{"formula": "RbKHgO", "sg": "Imm2", "xc": "r2SCAN+rVV10", "formation energy from the elements [eV/atom]": -0.83}